zinc-blende HgSe (F-43m) (face: (2 1 0)) was studied in r²SCAN+rVV10, where its mean specific surface energy of the Wulff polyhedron equals 0.28 J/m2, its largest {hkl} Wulff area fraction equals 54 %, its particle flatness (Wulff model) equals 1, its elongation of the equilibrium morphology equals 1, its equilibrium morphology sphericity equals 0.938 and its ΔEf (5 nm particle) equals -0.164 eV/atom.
Within r²SCAN+rVV10, ZnPd15La16Sb32 (I-42m) is found to have a formation energy per atom of -0.98 eV/atom.
Within r2SCAN, Al2AuTh(011) surface (Cmcm) is found to have a WF of 3.85 eV.
Within the study of a defect (r²SCAN+rVV10, against HSE06's band edges), Sn on Se's site in MgZnSe2 (P-4m2) is found to have a defect formation energy E_f (EF at midgap, most favorable chemical potentials) of 2.90 eV.
BiBaO2Cl(010) surface (Cmcm) was studied in band alignment in G0W0 (on r²SCAN's bands), where its E_vac − E_VBM at the G0W0 level equals 7.14 eV and its one-shot GW electron affinity at the most stable facet equals 2.10 eV.
Within PET-MAD, on structures that it relaxed and DFT didn't, rocksalt scandium nitride(100) surface (Fm-3m) (remark: on (100), O next to Sc, H to N) is found to have a MLIP energy of adjacent coadsorbed H2O fragments (MLIP-relaxed structures) of -1.11 eV.
Within the study of doping limits (r²SCAN, against HSE06's band edges), zincblende copper(I) bromide is found to have an EC − EF at the n-type doping limit of 1.86 eV.
Within r2SCAN, Nb2ScO6 (P21/c) is found to have a density ρ of 5.08 g/cm^3, a signed distance to the hull of all other phases (positive above) of 46 meV/atom, a cohesive energy of 6.90 eV/atom and a total density of states (TDOS) at EF of 0.33 per eV per atom.
Within HSE06 (on a learned potential's structures, which DFT didn't relax again where its forces were small, with any size correction from that potential's own relaxations, and in HSE06's lattice), GeV2O6 (P-1) (remark: here with no correction for the supercell's size) is found to have a HSE06 migration energy for vacancy-mediated O diffusion along the most favorable pathway of 0.66 eV.
Ruddlesden–Popper TiNdNaO4 (P4/nmm) was studied in r2SCAN (remark: 4f levels left out), where its calculated band gap equals 3.04 eV.
Within DD-r²SCANH with spin-orbit coupling, Ba4Sr2Y3Sb3O18 (P1) is found to have an energy by which the lowest direct gap exceeds the band gap with the DD-r2SCANH functional of 0.00 eV.
In the lab, CaAl2O4 (orthorhombic) shows a formation enthalpy of -2326 kJ/mol. CaAl2O4 (monocalcium aluminate) (P21) was studied in r2SCAN, where its formation energy per atom equals -3.31 eV/atom.